Calculated properties

compound  case  method  remark  result
AlN(0001) surface with three F atoms per four surface Al atoms  surface Al atom (bonded to F and 3 N; 1.7 Å below the adsorbate-free surface's top heavy atom) beside reacted AlMe2Cl (split into C2H6Al (on Al and F) and Cl (on Al)), areal coverage of 1.00 per square nanometer  PBEsol ΔSCF on r2SCAN+rVV10 geometries  its lab check passed, but had no case like this; the slab has an unscreened polarization field; the slab's own field lowers the top's lines by roughly 0.55 eV against the substrate's; its calibration, in a metal, may not carry over; other products may be lower  core-level Al 2p3/2 binding energy (from the vacuum level of the adsorbate-free surface, calibrated to one measured line) 79.55 eV
a-InGaZnO (In:Ga:Zn = 10:1:1)  In atom (neighbours O at 2.11, 2.12, 2.13 and 2.15 Å; nearest metal In at 3.32 Å; 2.16 Å from the defect) with the most spin in its sphere at an O vacancy (charge +1; the missing O was bonded to 4 In; nearest metals In at 2.2 Å, In at 2.3 Å, In at 2.4 Å and In at 2.7 Å)  LAK on r2SCAN geometries  a learned potential made the glass; it may ionize in a larger cell; this form is never the stable one in HSE06  net s spin on the atom (in its PAW sphere) 0.075 electrons; net p spin on the atom (in its PAW sphere) 0.056 electrons; net d spin on the atom (in its PAW sphere) 0.003 electrons
EtCp* → cyclo[C(CHCH3)CHCHCHCH]* + H* on Ru(0001)  -  r2SCAN+rVV10//rev-vdW-DF2  not checked against measurements  reaction energy (each species adsorbed separately) -0.68 eV
reaction H2* + F* → HF* + H* on Si/Ti-terminated C54-TiSi2(131) (axes a < b < c)  -  r2SCAN+rVV10//rev-vdW-DF2  the same calculation in rev-vdW-DF2 missed its lab check  activation barrier from the separately adsorbed reactants 1.52 eV